Computed values

Crystal	Symmetry	System	Functional	Remark	Surface energy [J/m2]
Cd1 Te1	No. 148	(41-50)-oriented surface	r²SCAN+rVV10	perhaps lowered by a distortion	0.23
Se2 Sn1	No. 205	(111)-oriented surface	r²SCAN+rVV10	-	0.20
As3 La1 Li6	No. 166	(01-15)-oriented surface	r2SCAN	-	0.76
BaSn2As2	R-3m	(0001) surface	r²SCAN+rVV10	-	0.35
Cd1 Cs4 Sr1 Te4	No. 23	(211)-oriented surface	r²SCAN+rVV10	-	0.29
chalcopyrite ZnGeSb$_{2}$	-	(110)-oriented surface	r2SCAN	-	0.58
Bi2 Ge1 Te4	No. 166	(0001)-oriented surface	r²SCAN+rVV10	-	0.15
F8 Mn3 Pd1	No. 3	(111)-oriented surface	r²SCAN+U	may be polar	0.62
NaCa2YFe2Nb2O12	Cc	(110) surface	r2SCAN	may be polar	1.26
B1 Mn1 Pd4	No. 65	(010)-oriented surface	r2SCAN	-	1.09
F2 Mg1 Mn2 Na2 P2	No. 164	(01-13)-oriented surface	r2SCAN	-	0.70
Al6 Cu1 Fe2 Pd3	No. 164	(11-20)-oriented surface	r2SCAN	-	1.50
Al1 H1 Ni3	No. 221	(111)-oriented surface, NM calculation	r2SCAN	-	1.97
Ba2 Bi1 Ga1 O6	No. 225	(311)-oriented surface, alt. termination	r2SCAN	-	0.91
O7 Pd1 S2	No. 63	(100)-oriented surface	r²SCAN+rVV10	-	0.15
Al1 Fe24 Si17 Ti6	No. 71	(121)-oriented surface, NM calculation	r2SCAN	-	3.02
C4 Re3 Sc1 V2	No. 194	(10-10)-oriented surface	r2SCAN	-	2.49
Hf3Ta2Al2Si	Cmcm	(001) surface	r2SCAN	-	2.51
Na2Mg3Pb2	P-42c	(101) surface	r2SCAN	-	0.45
B2 CoAl	No. 221	(210)-oriented surface	r2SCAN	-	2.67
L10 FePt	-	(201)-oriented surface	r2SCAN	-	2.16
MgTi4Mn2	R-3m	(01-15) surface	r2SCAN	-	1.67
Cr2 F5 Na1 O1	No. 26	(001)-oriented surface	r²SCAN+U	-	0.99
Fe8 Nb3 Zr1	No. 122	(001)-oriented surface	r2SCAN	-	2.70
Cr1 Mn3 Ti1 Zr1	No. 186	(11-21)-oriented surface	r2SCAN	-	2.01
Ag2 Pm3	No. 123	(105)-oriented surface	r2SCAN	-	0.95
Ca1 Lu2 N8 O24	No. 82	(101)-oriented surface	r2SCAN	-	0.12
Ge1 Li1 Te2	No. 166	(10-17)-oriented surface	r²SCAN+rVV10	-	0.43
Mn3IrAl	P212121	(010) surface	r2SCAN	-	2.08
Cd2SbAs	Pca21	(001) surface	r²SCAN+rVV10	-	0.55
ScAlO$_{3}$ perovskite	-	(012)-oriented surface	r2SCAN	-	1.86
Fe7Al	Im-3m	(411) surface	r2SCAN	-	2.56